Simulation summary

r2SCAN meta-GGA run on La4O4TeS [Cmmm], +1.6% isotropic strain within the (100) plane finished: distance from La to its farthest first-shell neighbor = 2.381 Å, lattice strain Δd/d0 of the (100) planes = -0.913 %
HSE06 hybrid DFT run on LaThN2I [P21/m], under 2 GPa pressure finished: distance from La to its farthest first-shell neighbor = 2.487 Å, relative volume change = -4.074 %
r2SCAN meta-GGA run on La4CuIn3 [Pmm2], +0.5% uniaxial strain along [010] finished: distance from La to its farthest first-shell neighbor = 3.994 Å, mean ε_trans = -0.189 %
r2SCAN meta-GGA run on NaLa2TaO6 [P21/c], uniaxial strain ε = +1% along [100] finished: distance from La to its farthest first-shell neighbor = 2.833 Å, mean ε_trans = -0.321 %
HSE06 hybrid DFT run on KRbLaYTe4 [P2/m], +1.6% isotropic strain within the (001) plane finished: distance from La to its farthest first-shell neighbor = 3.248 Å, lattice strain Δd/d0 of the (001) planes = -1.241 %
r2SCAN meta-GGA run on La6AsP3Se2 [C2], +2.4% isotropic strain within the (100) plane finished: distance from La to its farthest first-shell neighbor = 3.168 Å, lattice strain Δd/d0 of the (100) planes = -2.160 %
GGA-PBEsol run on La4Cu3Ge [Pmm2], +2.4% isotropic strain within the (001) plane finished: distance from La to its farthest first-shell neighbor = 3.197 Å, lattice strain Δd/d0 of the (001) planes = -3.942 %
r2SCAN meta-GGA run on La6As2SbBi3 [C2/m], under 3 GPa pressure finished: distance from La to its farthest first-shell neighbor = 3.281 Å, relative volume change = -4.686 %
r2SCAN meta-GGA run on La2Ag2O5 [C2/m], -1.5% isotropic strain within the (100) plane finished: distance from La to its farthest first-shell neighbor = 2.770 Å, lattice strain Δd/d0 of the (100) planes = 1.453 %
r2SCAN meta-GGA run on LaSbS2F2 [Pmn21], +0.75% isotropic strain within the (001) plane finished: distance from La to its farthest first-shell neighbor = 2.387 Å, lattice strain Δd/d0 of the (001) planes = -0.972 %
r2SCAN meta-GGA run on CaLaPdZn2 [Imm2], -1.2% isotropic strain within the (100) plane finished: distance from La to its farthest first-shell neighbor = 3.807 Å, lattice strain Δd/d0 of the (100) planes = 0.750 %
HSE06 hybrid DFT run on Ba2LaTaO6 [C2/m], under 2.5 GPa pressure finished: distance from La to its farthest first-shell neighbor = 2.375 Å, relative volume change = -1.816 %
r2SCAN meta-GGA run on MgLa2 [Cmcm], -0.5% isotropic strain within the (001) plane finished: distance from La to its farthest first-shell neighbor = 4.188 Å, lattice strain Δd/d0 of the (001) planes = 0.290 %